DFT results

Hg7Cd8ReTe8S8 [P1] / r2SCAN+rVV10 / density: 6.73 g/cm³ / energy above competing phases: 187 meV/atom / cohesive energy: 2.44 eV/atom
ErHgIn₂ [P4/mmm, #123] / r2SCAN+rVV10 / density: 10.80 g/cm³ / energy above competing phases: -2 meV/atom / states at Fermi level: 0.30 per eV per atom